Fe (Im$\bar{3}$m, #229), cleavage along a (100) plane decorated with H interstitials, H areal density 3.22 nm⁻², i.e. 1 per 4 in-plane primitive cells, uncharged cell, interlayer spacing 1.39 Å at the cut; PBEsol; largest atomic magnetic moment (at a rigid opening of 2.2 Å) 2.90 μB; largest atomic magnetic moment (rigidly separated, far apart) 2.88 μB
OsSi (Pm-3m), free-standing 0.79 nm diameter [110] nanowire, 16 atoms per repeat, as Os8Si8; r2SCAN (remark: magnetic here, unlike the bulk, perhaps spuriously); largest atomic magnetic moment 0.84 μB; lowest atomic magnetic moment (negative if opposed to the largest) -0.07 μB; net sum of the atomic magnetic moments (per 16-atom cell) 3.72 μB